Formula & Symmetry & Case & Theory & Remark & Result \\
\hline
NbMoSe$_{3}$Te & P3m1, no. 156 & -1% biaxial strain in the (0001) plane & rVV10 & without LO-TO splitting & highest Γ-point phonon frequency 291 1/cm \\
Li2NaAsBr6 & R-3 & - & r2SCAN+SOC & doubtful & electron band mass 2.64 m0 \\
MgY$_{4}$Zn$_{2}$Al & R$\bar{3}$m, no. 166 & - & DFT-PBEsol & - & lowest optical-branch frequency at the BZ center (negative for an imaginary mode) 80.29 1/cm; basal-plane resistivity due to electron-phonon scattering at 300 K 52.15 μΩ-cm; e-ph resistivity at 300 K (I ∥ c) 64.53 μΩ-cm; electron-phonon interaction constant lambda 0.491; electron mean free path at 300 K 2.840 nm \\
W2Al & P63/mmc & - & DFT-r2SCAN & - & ρλ figure of merit for c-axis transport 10.02 10⁻¹⁶ Ω m² \\